Simulation summary

Q: What does DFT-r2SCAN give for wurtzite-type AlN containing Hf at 12.5% of cation sites and charge-balancing cation vacancies at 4.17% of cation sites (stress-free, one quasi-random Al40Hf6N48 cell) (remark: the same calculation in HSE06 missed its lab check)?
A: The theoretical bandgap energy (counting any defect levels) is 3.20 eV.

Q: What does transition-state theory on optB88-vdW//r2SCAN+rVV10 give for the reaction Hf(NMe2)4 → C8H23HfN4* + H* (by C-H scission; Hf(NMe2)4 = tetrakis(dimethylamido)hafnium) at a full inhibitor layer of p-toluidine (bound by toluidine → C7H8N* + ½ H2; 2.0 per nm²) on bare (110) face of tungsten (1.48 nm² cell, gas at 10 Pa) (remark: not checked against measurements; an unconfirmed saddle; the inhibitors move aside, over an unknown barrier; with estimated vibrations)?
A: The log10(k/s⁻¹) from the adsorbed state at 250 °C is -7.2.

Q: What does HSE06 at r2SCAN's lattice give for a nearest-neighbor O_i–H_i pair in HfZrO4 (HZO) (No. 7) (polar orthorhombic phase, Hf and Zr in alternate (001) planes, charge -3, C1 symmetry, local vibrational mode: the 3rd highest of 4)?
A: The harmonic wavenumber for a supercell of 96 lattice sites with single-k-point sampling is 1011 cm-1.

Q: What does HSE06 on r2SCAN geometries give for Ru_i migration in WN (tungsten mononitride) (No. 221) (remark: not checked against measurements; a lower path may be missing; a hybrid on so coarse a k-mesh is unreliable in a metal)?
A: The migration energy for three-dimensional diffusion is 5.68 eV.